TiOS [P213] by mBJ → calculated Eg^dir 2.328 eV
trigonal Zn₂SrAs₂ [P-3m1] by PW91 → calculated Eg^dir 0.334 eV
tetragonal TiSi₃C₄ [P-4m2] by DFT-LDA → calculated Eg^dir 1.302 eV
α-quartz-type BeF₂ by r2SCAN meta-GGA → calculated Eg^dir 9.438 eV